Calculated properties

zuktamrurite (FeP2), p-type conduction; HSE06 + SOC; highest power factor over relaxation time (300 K) 30 ×10¹⁰ W/(m K² s); highest power factor over relaxation time (600 K) 79 ×10¹⁰ W/(m K² s); highest power factor over relaxation time (900 K) 120 ×10¹⁰ W/(m K² s)
Rb3SiF7 in P4/mbm, p-type conduction; r2SCAN + SOC (remark: The holes are so heavy that they may hop rather than move in bands, which the calculation assumes); highest power factor over relaxation time (300 K) 24 ×10¹⁰ W/(m K² s); highest power factor over relaxation time (600 K) 25 ×10¹⁰ W/(m K² s); highest power factor over relaxation time (900 K) 22 ×10¹⁰ W/(m K² s)
SrZnOTe in P6_3mc, electron transport; r2SCAN + SOC; highest power factor over relaxation time (with a coefficient of at least 100 microvolt per K, 300 K) 1.9 ×10¹⁰ W/(m K² s)
BiSbS3 in Pnma, p-type conduction; HSE06 + SOC; highest power factor over relaxation time (300 K) 13 ×10¹⁰ W/(m K² s); highest power factor over relaxation time (600 K) 24 ×10¹⁰ W/(m K² s); highest power factor over relaxation time (900 K) 33 ×10¹⁰ W/(m K² s)